First-principles data

- Nb₂SeS₂ (Cmcm): r2SCAN+rVV10 average volume per atom 19.4 Å^3/atom